Simulation summary

Task: estimate the r²SCAN result for a (001)-oriented Ga3Fe2Mn4 surface [C2/m, No. 12].
Answer: E_vac − EF 3.86 eV

Q: What does r²SCAN give for a (001)-oriented ReCr8 surface [I4/mmm, No. 139]?
A: The E_vac − EF is 3.87 eV.

Q: What does r²SCAN give for a (001)-oriented GaAs surface [I4/mmm, No. 139]?
A: The E_vac − EF is 4.57 eV.
In the lab, GaAs (F-43m) shows a work function of 4.7 eV (p-type).

Task: estimate the r2SCAN+rVV10 result for a (312)-oriented W7Ti surface [P4/mmm, No. 123].
Answer: E_vac − EF 4.28 eV

Q: What does r2SCAN+rVV10 give for a (121)-oriented orthorhombic TiLaO3 surface [Pnma, No. 62]?
A: The E_vac − EF is 2.92 eV.

Task: estimate the r²SCAN result for a (10-1)-oriented NiY4S3 surface [P2/c, No. 13] (ISPIN = 1).
Answer: E_vac − EF 2.85 eV

Task: estimate the r2SCAN+rVV10 result for the (010) surface of Ag2PbCdTe3S [Cm].
Answer: E_vac − EF 4.76 eV

Q: What does r²SCAN give for a (0001)-oriented NbThSi3 surface [P63/mmc, No. 194]?
A: The E_vac − EF is 3.31 eV.